Simulation summary

| compound | symmetry | case | functional | remark | result |
|---|---|---|---|---|---|
| Co monomer on Au(100) | - | - | r2SCAN+rVV10 | - | nearest Au neighbor distance in the transition-state geometry of the most favorable hop 2.45 Å; saddle-point height over the outermost atom of the clean surface, lowest-energy hopping path 1.83 Å; q_Bader(TS), lowest-barrier hop 0.47 e; unsigned Hirshfeld spin moment of the adatom in the transition state for the easiest hop 2.24 μB |
| Zr | P63/mmc | in tension along [2-1-10], other stresses relaxed | r²SCAN | - | small-strain Young's modulus 117 GPa |
| aqueous [Sc(C₅H₇O₂)(OH)(H₂O)₃]⁺ ion | - | octahedral, singlet, ligand bound by 2 carbonyl O; ligand, in any protonation state: acetylacetonate | ωB97M-V/SMD//B3LYP-D4 with no outer waters | - | Wiberg bond index between Sc and the ligand's carbonyl O 0.47; bond order between scandium and coordinated OH⁻ from Wiberg analysis 0.86; smallest WBI between Sc and a coordinated water molecule 0.28; max Wiberg BO for Sc–aqua bonds 0.32 |
| wurtzite Al₀.₆₇Sc₀.₃₃N(0001) film sandwiched between two Pt(111) electrodes under short-circuit boundary conditions | - | 8 cation planes thick, ordered alloy with zigzag chains of the rarer cation, fcc Pt strained to fit the film, abrupt single-domain model, with Mo in place of the metal of the electrode's first plane at its top interface, polarized toward the top interface | LDA on r2SCAN+rVV10 geometries | not checked against measurements; an electrode reconstructed | electric field in the film perpendicular to the interfaces (positive in the polarisation direction) -1.7 MV/cm |
| bare Co(0001) | - | surface Co atom (bonded to 9 Co, and to Si of the adsorbate; level with the adsorbate-free surface's top heavy atom) beside reacted SiMe3(NHSiMe3) (split into C5H16NSi2 (on Co) and CH3 (on Co)), coverage 0.68 per nm² | r2SCAN ΔSCF on r2SCAN+rVV10 geometries | its lab check passed, but had no case like this; other products may be lower; about the mean of a spin-split line | Co 2p3/2 binding energy shift relative to the substrate peak -0.04 eV; Co 2p3/2 CLS in the initial-state approximation, relative to the substrate peak -0.15 eV; ΔBE_final(Co 2p3/2) vs. substrate peak 0.11 eV |
| α-cristobalite SiO2(101) with 4.9 single silanols per nm² | - | band of the Si-O stretch of OH bonded to Ga and Si (one mode per cell) at the reacting site before the step Ga-O-H* + HfCl4 → Ga-O-HfCl3* + HCl (earlier: GaMe3 binds at O-H and loses Me as CH4, then H2O replaces the grafted group's Me with OH, releasing CH4 (twice)), 1.6 nm² cell | GGA-PBEsol | not checked against measurements; another conformer than in r2SCAN+rVV10 | IR intensity per cell with the field normal to the surface 3.9 km/mol |
| non-crystalline InGaZnO₄ | - | Ga atom (bonded to 4 O; 3.66 Å from the defect) at an O vacancy with one H 2.4 Å away (charge -1; as H on metal; the missing O was bonded to 3 In and 1 Ga; the metals nearest to the vacant site are Ga at 1.4 Å, In at 1.9 Å, In at 2.1 Å, In at 2.5 Å and Ga at 3.4 Å) | r²SCAN | such values missed their lab check; a learned potential made the glass; it may ionize in a larger cell; metals trap two of the electrons, and in HSE06 such forms are almost never as stable as charge +1 | gallium-71 quadrupolar coupling C_Q 22.3 MHz; quadrupolar asymmetry 0.65 |
| cubic cerium dioxide | - | Hf_Ce | HSE | - | Hf–O nearest-neighbour bond length for charge +3 2.04 Å; Hf off-site displacement, q = +3 0.47 Å; Hf–O nearest-neighbour bond length for charge +2 2.07 Å; Hf off-site displacement, q = +2 0.39 Å; Hf–O nearest-neighbour bond length for charge 0 2.25 Å; Hf off-site displacement, q = 0 0.01 Å |
| (001) face of silicon (2×1 structure, rest of the surface covered with H) | - | band of the antisymmetric Si-H stretch of SiH3 bonded to Si (2 modes per cell) at the reacting site after the step SiH3CH3(g) → SiH3* + CH3* (at the two atoms of one dimer (bare Si and bare Si)), 2.4 nm² cell | GGA-PBEsol | not checked against measurements; the product may have lower forms | IR intensity per cell with the field normal to the surface 1.9 km/mol |
| Ti_i in amorphous Ni₅₅W₄₅ | - | relaxed from the largest voids, mean over sites | PBEsol on r2SCAN geometries | the same calculation in r2SCAN missed its lab check; a learned potential made the glass; single hops understate the barrier to diffusion | lowest single-hop migration barrier 2.64 eV |
| rutile (titania) | - | Y_Ti, charge 0, spin 1/2, about C1 symmetry, nucleus: O with 2 Ti at 1.89 to 1.90 Å and 1 Y at 2.18 Å, 2.67 Å from the atom with the most spin | HSE | - | oxygen-17 hyperfine interaction tensor eigenvalue closest to zero -0.03 MHz; ¹⁷O HFC principal value Aii (second largest in magnitude) 0.05 MHz; oxygen-17 hyperfine interaction tensor eigenvalue farthest from zero -12.8 MHz; core spin-polarisation contribution to A_iso(¹⁷O) 3.43 MHz |
| fluorinated hexagonal La2O3(0001), with 15.0 F per nm² | - | band of the antisymmetric La-F stretch of F bonded to three La (mixed with the antisymmetric La-F stretch of F bonded to four La; La-F stretch of F bonded to three La; 4 modes per cell), 1.2 nm² cell | r2SCAN+rVV10 | not checked against measurements; one of several forms of this termination; less sure, as it couples to atoms that were held | IR intensity per cell with the field normal to the surface 5.5 km/mol |
| aluminum arsenide | - | Sc_Al, in its lowest form at each charge | r²SCAN | not checked against measurements | diagonal component of the isotropic elastic dipole tensor, P11 = P22 = P33 (charge state 0, positive for lattice expansion) 5.1 eV |
| lithium aluminide | Fd3̄m, No. 227 | (Nᵢ + Va_Li) complex | RPBE + defect scattering theory | not checked against measurements; only metastable, as the same atoms are lower as a pair | dρ_0/dc (c → 0) 127 μΩ cm per at.% |
| cubic SrTiO₃ (Pm-3m) with Nb at 12.5% of the Ti positions and a dopant density of 2.1 × 10²¹ /cm³ | - | periodic array of neutral dopants, at the undoped r2SCAN lattice, no spin-orbit coupling | HSE06 on r2SCAN geometries | this method missed its lab check; forms that distort the whole host were lower | calculated band gap change of the undoped host at the same electron concentration in a jellium background 0.125 eV; optical mass of the pristine host at the same free-electron density with compensating jellium 0.715 m0; unscreened ωp of the jellium-compensated pristine host at equal electron concentration 2.01 eV |
| F-covered Rh(111) at a coverage of 4.0 F atoms/nm², starting from the clean surface | - | removal of one surface atom as Rh(g), 0.75 nm² cell | r2SCAN+rVV10 | not checked against measurements; an upper bound; r2SCAN+rVV10's magnetism here may be an artefact | ΔE_removal at the most favorable site found, with any ligands drawn from the surface 6.77 eV |
| bare MgO(100) | - | one impact of a neutral 35 eV Ar atom, incident along the normal, aimed at a point 0.1 Å from the middle of the widest gap between the top atoms, on a line that passes 1.40 Å from O at the top and 1.45 Å from Mg at the top, slab at 0 K, depths below the host's highest atom, negative above it | r2SCAN molecular dynamics | the total energy wasn't well conserved; one trajectory, not a mean | potential energy change at 30.1 fs 15.10 eV; potential energy change at 44.3 fs 20.25 eV; potential energy change at 125 fs 21.97 eV; potential energy change at 152.3 fs 16.60 eV; potential energy change at 186 fs 14.73 eV; potential energy change at 207.9 fs 12.05 eV |
| gas-phase protolysis Pt(CH3)3Cp + CH3SH → Pt(CH3S)(CH3)2Cp + CH4 | - | - | ωB97M-V//ωB97X-D3(BJ) | this method missed its lab check on transition metals' reaction enthalpies | enthalpy of reaction at 298 K -66.8 kJ/mol; ΔGr at 1 bar and 100 °C -51.8 kJ/mol; ΔGr at 1 bar and 200 °C -48.0 kJ/mol; ΔGr at 1 bar and 300 °C -44.2 kJ/mol; ΔGr at 1 bar and 400 °C -40.4 kJ/mol |
| In-Zn-O in the amorphous phase (In:Zn at. ratio 2:1) | - | O atom (bonded to 4 In; 3.52 Å from the defect) at an O vacancy holding two H (charge 0; as two H on metals; the missing O was bonded to 4 In; nearest metals In at 1.7 Å, In at 2.4 Å, In at 2.4 Å, In at 2.8 Å and Zn at 3.7 Å) | LAK on r2SCAN geometries | such values missed their lab check; a learned potential made the glass; includes a lasting rearrangement of the glass | ¹⁷O quadrupole coupling C_Q (eQV_zz/h) -2.13 MHz |
| antipolar orthorhombic (Pbca) Hf0.5Zr0.5O2 with N on 3.12% of the anion sites and F on 3.12% of the anion sites | - | stress-free, one quasi-random Hf16Zr16O60N2F2 cell | HSE06 on r2SCAN+rVV10 geometries | not checked against measurements | ΔE_HOMO relative to the polar Pca2_1 phase, aligned at the anions 0.09 eV; conduction-band-minimum shift from the polar Pca21 phase's value, anion-aligned -0.12 eV |
| gaseous S(NMe2)2 | - | name: bis(dimethylamido)sulfur | binary-encounter-Bethe (BEB) theory on Hartree-Fock orbitals with an ωB97M-V threshold | not checked against measurements | incident electron energy at maximum ionization cross section 74 eV |
| Ti(CH₃)Br₃···In(CH₃)₂Br product complex formed by gas-phase ligand exchange between TiBr₄ and In(CH₃)₃ | - | singlet | ωB97M-V//ωB97X-D3(BJ) | not checked against measurements | H_rel (298 K, separated reactants as zero) -80.5 kJ/mol |
| InAl7N8 | Cm | Mn on In's site, an ordered alloy | DD-RSH-CAM | this charge state isn't settled | Mn–N nearest-neighbour bond length for charge +4 1.86 Å; Mn off-site displacement, q = +4 0.03 Å; Mn–N nearest-neighbour bond length for charge +2 1.87 Å; Mn off-site displacement, q = +2 0.02 Å; Mn–N nearest-neighbour bond length for charge +1 1.90 Å; Mn off-site displacement, q = +1 0.04 Å |
| titanium mononitride | Fm3̄m, No. 225 | vacancy-mediated migration of Bi, on N's site, paired with a vacancy of N, rich limits set by the pure elements or spontaneous vacancies, ignoring other compounds | r²SCAN | this method missed its lab check; diffusion in real samples may be far faster | Ti-rich activation energy for diffusion via equilibrium vacancies 2.70 eV; N-rich activation energy for diffusion via equilibrium vacancies 4.92 eV |